With r2SCAN+U, we obtain for Ca<sub>2</sub>NiSbO<sub>6</sub> (P-1, triclinic) a shear modulus of elasticity of 79.0 GPa, a tensile modulus of 202 GPa, a transverse contraction ratio of 0.28, a density ρ of 5.20 g/cm^3, a B of 149 GPa and a universal elastic anisotropy (A<sub>U</sub>) of 0.24.
Experiment gives Ti7Cl16 (orthorhombic, Pnnm) a density of 2.96 g/cm³ (single crystal). With r2SCAN+U, we obtain for Ti<sub>7</sub>Cl<sub>16</sub> (P2<sub>1</sub>/c, monoclinic) a shear modulus of elasticity of 10.5 GPa, a tensile modulus of 25.5 GPa, a transverse contraction ratio of 0.21, a density ρ of 2.68 g/cm^3, a B of 14.5 GPa and a universal elastic anisotropy (A<sub>U</sub>) of 0.49.